DFT results

DFT (PBEsol) predicts that TiTaRu2 [P4/mmm] has a lowest optical phonon at the zone centre (negative if imaginary) of 131.1 cm⁻¹.

DFT (PBEsol) predicts that B$_6$O [R-3m] has a lowest optical phonon at the zone centre (negative if imaginary) of 370.7 cm⁻¹, a mean lattice thermal conductivity at 300 K of 238.1 W/(m K), a lattice thermal conductivity across the c axis at 300 K of 261.7 W/(m K), a lattice thermal conductivity along the c axis at 300 K of 190.7 W/(m K) and a mean lattice thermal conductivity at 300 K with a single isotope of each element of 272.6 W/(m K).